Calculated properties

| formula | space group | case | method | remark | result |
|---|---|---|---|---|---|
| the reactant complex of the gas-phase oxidative addition RhCl3 + PH3 → RhH(PH2)Cl3 | - | singlet | PBE0-D3(BJ)//ωB97X-D3(BJ) | not checked against measurements; a ground state's spin is unsure | ΔH_298 with respect to the isolated reactants -191.8 kJ/mol |
| the intermediate in the aqueous cleavage of the Ge-Si bond of GeH2(SiH3)-SiH3 (a cluster model of SiGe) by HF | - | 1 further explicit water, etchant at 1 mol/L, direct path with no adduct; at this point: with the bond broken and a new group on the center | ωB97M-V/SMD//B3LYP-D4 | - | intrinsic atomic orbital (IAO) charge on the Ge center 0.71 e; IAO charge on the leaving Si -0.28 e; Wiberg bond index (WBI) for the new Ge-F bond 0.53 |
| Cl on O's site in amorphous In-Ga-Zn oxide (In:Ga:Zn = 3:1:1) | - | at an O site originally bonded to Zn at 2.00 Å, Zn at 2.06 Å, In at 2.12 Å, In at 2.21 Å | HISS | a learned potential made the glass; not checked against measurements; one site in one model | Fermi level, counted upwards from the conduction band minimum, at which the ion takes two electrons and parts into a neutral O vacancy and a distant ion (charge +1) 0.40 eV |
| one bromine atom introduced into the amorphous Ti42Si8N50 structure | - | in equilibrium with ideal Br2(g), most favorable site 50% filled, mean across cells | PBEsol on rescaled r²SCAN geometries | not checked against measurements; the glass itself settled at a site, which makes this unsure; a most stable site has a host atom moved to another place, and a lower one may have been missed; a cell of the glass isn't fully settled; a site's energy may be too low, if the glass itself settled; a learned potential made the glass | common logarithm of the gas pressure p (bar) at 25 °C -39.1; common logarithm of the gas pressure p (bar) at 100 °C -29.4; common logarithm of the gas pressure p (bar) at 400 °C -12.2 |
| polar dissociation of an isolated Hf(GeH3)Cl3 molecule to Hf(GeH3)Cl2⁺ and Cl⁻ by electron impact | - | - | CCSD(T)//ωB97X-D3(BJ) | not checked against measurements | Eth (thermochemical, 0 K) 9.27 eV |
| wet-etch step in which HF in water breaks the Al-Sb bond of the AlSb cluster model Al(OH)2(H2O)-SbH2 | - | 3 additional explicit waters, etchant concentration 1 mol/L, via initial coordination of the entering group to the metal | ωB97M-V/SMD//B3LYP-D4 | this method missed its lab check; the metal has fewer neighbors than in many solids, so may react far more easily than its film; the metal may hold too few waters; ωB97M-V's barriers on metals are below measured ones | thermal enthalpy contribution to the Gibbs free energy of activation at 25 °C -0.4 kJ/mol; −TΔS‡ at 25 °C 2.1 kJ/mol |
| zinc cluster (n = 4) on a monolayer MoS2 support | - | adsorbed without reacting with the surface | HSE06+D3(BJ)//r²SCAN+rVV10 | the same calculation in r2SCAN+rVV10 missed its lab check | E(heaped or upright) − E(flat-lying) 0.06 eV |
| reaction Ir(EtCp)(cod)* → Ir(cyclo[C(CHCH3)CHCHCHCH])(cod)* + H* on Ir(211) precovered with 5.5 H per nm² | - | 1.82 nm² cell, cod: 1,5-cyclooctadiene | r²SCAN+rVV10//rev-vdW-DF2 | the same calculation in rev-vdW-DF2 missed its lab check on clean surfaces' barriers; the clean surface was searched harder than the layer | ΔETS relative to the clean surface (gas-phase reference for both) 1.36 eV |
| low-density non-crystalline InGaZnO4 (mass density 5.24 g/cm³) | - | O atom (bonded to 1 In, 1 Ga and 1 Zn; 3.32 Å from the defect) at an O vacancy with one H 2.5 Å away (charge -1; as H on metal; the missing O was bonded to 2 In and 2 Zn; the metals nearest to the vacant site are In at 1.7 Å, Zn at 1.8 Å, In at 2.1 Å, Zn at 2.3 Å and Ga at 3.4 Å) | LAK on r²SCAN geometries | such values missed their lab check; a learned potential made the glass; it may ionize in a larger cell; metals trap two of the electrons, and in HSE06 such forms are almost never as stable as charge +1 | C_Q (e²qQ/h) of ¹⁷O -4.46 MHz |
| monoclinic HfO2(001) film with Ti3AlC(001) top and bottom electrodes | - | O atom (bonded to 2 Hf at 2.01 to 2.02 Å and 1 Ti at 2.11 Å; 2.9 Å from the defect's centre; 2.1 Å into the monoclinic HfO2(001) from the electrode's outer plane) at interstitial B (0.6 Å outside the electrode's outer plane) in a stack | LAK ΔSCF on r²SCAN geometries | atoms' shifts narrowly missed their lab check; one small model of the interface; the stack's own moments are left out; the shift's zero is unsure by a few tenths of an eV | O 1s XPS chemical shift relative to the average binding energy 3–5.5 Å from the metal electrode in defect-free monoclinic HfO2(001) -1.10 eV |
| CHC(O)CHCO* + O* → CC(O)CHCO* + OH* on Rh(100) | - | - | RPBE//rev-vdW-DF2 | - | activation energy relative to the separately adsorbed reactants 0.99 eV |
| solid Fe(C5H4F)2 (C5H4F has SMILES Fc1cc[cH-]c1) | - | molecular crystal, sp. gr. P21/c, Z(primitive) = 4 | r²SCAN-D4//rev-vdW-DF2 | the same calculation in rev-vdW-DF2 missed its lab check on differences between like compounds; melting and decomposition are ignored; this method overstates metal-organics' vapor pressures, on average over tenfold | base-10 logarithm of the vapor pressure in Pa at 0 °C 0.7; base-10 logarithm of the vapor pressure in Pa at 25 °C 2.0; base-10 logarithm of the vapor pressure in Pa at 50 °C 3.0; base-10 logarithm of the vapor pressure in Pa at 100 °C 4.7; equilibrium sublimation temperature at p = 1 Torr 302 K |
| the gas-phase reaction In(Me-amd)3 → In(Me-amd)2 + Me-amd | - | Me-amd: N,N'-dimethylacetamidinato | a collision-limit estimate on ωB97M-V//PBE0-D3(BJ) | not checked against measurements | upper-bound log10 k(p→∞) at 200 °C, with k in s⁻¹ -15.2; upper-bound log10 k(p→∞) at 300 °C, with k in s⁻¹ -8.9; upper-bound log10 k(p→∞) at 400 °C, with k in s⁻¹ -4.4 |
| regular Si atom (as a self-trapping site) near the interface of La-doped HfO2/SiO2 on Si(001) | - | 1.6 Å into the amorphous SiO2 from interface 2, the first interface of SiO2 with HfO2, at a site bonded to 4 O, Fermi level at the VBM of Si | r²SCAN | one site in one model; not checked against measurements | formation energy from the neutral site as built, charge 0 0.00 eV |
| a-GaF3 | - | reaction Ga(Me2amd)2* + F* + H(Me2amd)(g) → Ga(Me2amd)3* + HF(g) (Me2amd = N,N'-dimethylacetamidinate) at a top Ga atom (originally bonded to 5 F), 1.39 nm² surface cell | r²SCAN+rVV10 | not checked against measurements; a state may be metastable; crowded by its periodic images; one site of one small amorphous model | energy change on ligand uptake 0.28 eV |
| amorphous In-Ga-O with In:Ga = 1:2 | - | O atom (bonded to 2 In and 1 Ga; 3.84 Å from the defect) at interstitial H (charge -1; as a hydroxyl; nearest metals Ga at 2.5 Å, In at 2.7 Å, Ga at 3.1 Å, In at 3.2 Å and Ga at 3.2 Å) | LAK on r²SCAN geometries | such values missed their lab check; a learned potential made the glass; the structure isn't a minimum in HSE06; metals trap two of the electrons, and in HSE06 such forms are almost never as stable as charge +1; includes a lasting rearrangement of the glass | C_Q (e²qQ/h) of ¹⁷O 5.21 MHz |
| aluminum nitride (AlN) | - | Al-site W (W_Al), 1 × 10²⁰ cm⁻³ defects in the +2 charge state, 1 unpaired electron each, excluding scattering by free carriers | HSE06 (partly with r²SCAN force constants) + T-matrix and Boltzmann transport | the same calculation in r2SCAN missed its lab check on dopants that give free carriers; leaves out scattering by the defect's spin or reorientation; from a small supercell, whose images affect the defect strongly; the force constants are rough | mode-averaged phonon scattering rate at 2 THz due solely to defect-induced mass disorder 7.4 ns⁻¹; mode-averaged phonon scattering rate at 3 THz due solely to defect-induced mass disorder 130 ns⁻¹; mode-averaged phonon scattering rate at 4 THz due solely to defect-induced mass disorder 530 ns⁻¹; mode-averaged phonon scattering rate at 6 THz due solely to defect-induced mass disorder 87 ns⁻¹; mode-averaged phonon scattering rate at 8 THz due solely to defect-induced mass disorder 58 ns⁻¹; mode-averaged phonon scattering rate at 12 THz due solely to defect-induced mass disorder 76 ns⁻¹ |
| dimerized (100) surface of Si0.5Ge0.5 with (2×1) periodicity and one chlorine atom adsorbed on each dimer atom | - | Ru atom (in O3Ru; bonded to 3 O, and to Ge of the surface) of reacted RuO4 (split into O2Ru (on Ge and Si), O (on Ge and Si) and O (on Si)), areal coverage of 0.82 per square nanometer | HSE06 ΔSCF on r²SCAN+rVV10 geometries | not checked against measurements; one random arrangement of the alloy; other products may be lower; less sure, as electrons probably drifted into a level that the hole pulls down; less sure for a transition metal in a compound | Ru 3d5/2 core-level shift with respect to Ru bound to 4 O atoms in gaseous RuO4 -8.58 eV |
| hydroxylated monoclinic ZrO2(-111), with 4.5 bridging OH per nm² | - | adsorbed product of the step O-H* + O-Hf(NMe2)3* → (O)2Hf(NMe2)2* + HNMe2 (earlier: Hf(NMe2)4 binds at O-H and loses NMe2 as HNMe2), coverage 0.75 per nm² | r²SCAN on r²SCAN+rVV10 geometries | the product may have lower forms | E_vac(with adsorbate) − E_vac(without adsorbate) -0.04 eV |
| zinc-blende GaAs | F-43m | Cr on Ga's site, charge -1, spin 2, about Cs symmetry, nucleus: Ga with 4 As at 2.43 to 2.47 Å, 3.99 Å from the atom with the most spin, mean of 2 alike | HSE | the isotropic part lacks core polarization | ⁶⁹Ga isotropic hyperfine coupling 27.8 MHz; ⁶⁹Ga anisotropic hyperfine parameter b (A∥ = a + 2b) 0.64 MHz |
| gas-phase dissociative electron attachment e⁻ + SeH(hmds) → Se(hmds)⁻ + H | - | hmds: bis(trimethylsilyl)amido | r²SCAN-D4//ωB97X-D3(BJ) | not checked against measurements | Eth (thermochemical, 0 K) 0.87 eV |
| second transition state in the aqueous cleavage of the Si-N bond of Si(NHSiH3)2F-NHSiH3 (a silicon nitride cluster model) by HF with H3O⁺ | - | 3 further explicit waters, etchant at 1 mol/L, its parts already together, associative path; at this point: H transfer | ωB97M-V/SMD//B3LYP-D4 | - | Wiberg index of the scissile Si–N bond to the leaving group 0.54; IAO charge on the leaving N -0.95 e |
| rutile SnO2 | P42/mnm | N on O's site, net spin 1 μB at charge 0 and 0 μB at charge -1 | HSE | - | mass-weighted atomic displacement between the relaxed 0 and -1 charge states 2.40 amu^½ Å; maximum atomic displacement between charge states 0 and -1 0.12 Å |
| fragmentation of surface-bound Co(CO)3(NO) into surface-bound Co(CO)3 and NO on CoSi(100) with Co/Si termination and a pre-existing Si adlayer of 13.7 atoms nm⁻² | - | surface cell area 1.17 nm² | r²SCAN+rVV10//rev-vdW-DF2 | the same calculation in rev-vdW-DF2 missed its lab check on clean surfaces' barriers; an adsorbed state may be short-lived; the surface itself rearranges; the slab's lower magnetic state isn't used | barrier height from the adsorbed reactant to the transition state 0.49 eV |
| isolated Sn atom adsorbed at the B-type ledge of Au(111) (triangular microfacet geometry) | - | - | r²SCAN+rVV10 | this method missed its lab check on barriers | hop barrier on the terrace at the top of the step 0.086 eV; edge-diffusion activation barrier at the lower step edge (hop mechanism) 0.323 eV; hopping barrier for interlayer transport down the step, measured from the upper-edge site 0.437 eV; additional step-edge barrier for hopping down, taken as descent saddle energy minus terrace saddle energy 0.319 eV; step-down diffusion barrier via atomic exchange, relative to the upper-edge site 0.080 eV; Schwoebel barrier for exchange at the step edge (descent saddle less terrace saddle) -0.038 eV |
| β-Si3N4 (0001) covered by 6.0 F and 6.0 NH per square nanometre | - | C atom (in CH3; bonded to 3 H, and to Si of the surface) of reacted HfCp2Me2 (split into C11H13FHf (with F from the slab, with no bond to the surface) and CH3 (on Si)), areal coverage of 0.67 per square nanometer | r²SCAN+rVV10 | other products may be lower | bond length d(C-H) 1.09 Å; adsorbate–surface C–Si bond length 1.86 Å; Δz above the uppermost heavy atom of the adsorbate-free surface 0.4 Å |
| Hf diffusion along the Ir(111)/Ti-terminated TiN(111) coincidence interface | - | surface cell ratio 16:13, misorientation 13.9°, ε1 = 0.8% and ε2 = 0.8% in TiN | r²SCAN | this method missed its lab check; an idealized interface; metastable, as the host can rebuild around the defect | diffusion activation energy along [-101], including any defect formation 3.61 eV; diffusion activation energy along [1-21], including any defect formation 3.61 eV; activation energy in the easiest direction minus the bulk value -0.57 eV; Qgb − Qv + E_seg (minimum over directions, E_seg < 0 for segregation) -0.52 eV |
| HCN* → CN* + H* on Al-precovered Al/Ir-terminated IrAl(110) (15.6 Al/nm²) | - | surface cell area 1.02 nm² | r²SCAN+rVV10//rev-vdW-DF2 | not checked against measurements; the surface itself rearranges | ΔE of reaction with adsorbates at infinite separation 1.15 eV |
| amorphous Ga-Zn-O with Ga:Zn = 1:5 | - | Zn atom (bonded to 4 O; 3.71 Å from the defect) at an O vacancy (charge 0; the missing O was bonded to 2 Ga and 1 Zn; nearest metals Ga at 1.3 Å, Ga at 1.5 Å, Zn at 2.6 Å, Zn at 3.1 Å and Zn at 3.1 Å) | HSE06 on r²SCAN geometries | such values missed their lab check; a learned potential made the glass | electric quadrupole interaction constant C_Q(⁶⁷Zn) 23.3 MHz |
| gaseous Rh(EtCp)(C2H4)2 | - | name: (ethylcyclopentadienyl)bis(ethylene)rhodium | G0W0@ωB97X-D3(BJ)//ωB97X-D3(BJ) | not checked against measurements | binding energy of the occupied level numbered 19 from the HOMO, degenerate sets counted once 15.9 eV; binding energy of the occupied level numbered 20 from the HOMO, degenerate sets counted once 16.8 eV; binding energy of the occupied level numbered 21 from the HOMO, degenerate sets counted once 17.7 eV; binding energy of the occupied level numbered 22 from the HOMO, degenerate sets counted once 18.0 eV; binding energy of the occupied level numbered 23 from the HOMO, degenerate sets counted once 18.7 eV; binding energy of the occupied level numbered 24 from the HOMO, degenerate sets counted once 19.2 eV |
| 4H-SiC | P63mc | Al on Si's site next to Al on Si's site, 4H polytype, charge -1, spin 1/2, on the hexagonal site of Si and the hexagonal site of Si, about Cs symmetry, nucleus: Al with 4 C at 1.96 to 2.01 Å, part of the defect, 2.0 Å from the atom with the most spin, mean of 2 alike | r²SCAN on HSE06 geometries | the isotropic part lacks core polarization | a_iso(²⁷Al) -21.6 MHz; b(²⁷Al) = (A∥ − A_iso)/2 7.52 MHz |
| NiSi2 | Fm-3m | Rh migration by the vacancy mechanism, on Ni's site, paired with a vacancy of Ni, rich limits set by the pure elements or spontaneous vacancies, ignoring other compounds | PBEsol on r²SCAN geometries | the same calculation in r2SCAN missed its lab check; an upper bound; diffusion in real samples may be far faster | diffusion activation energy at the equilibrium vacancy concentration under Ni-rich conditions 6.20 eV; diffusion activation energy at the equilibrium vacancy concentration under Si-rich conditions 4.84 eV |